Calculated properties

[SevenNet-0 (machine-learned potential)] monoclinic scandium indium nitride Sc5In2N7 (C2/m, no. 12), neutral point defect V_Sc (site 2 of 3), 42-atom host supercell, chemical potentials taken from the elemental phases: formation energy = 6.26 eV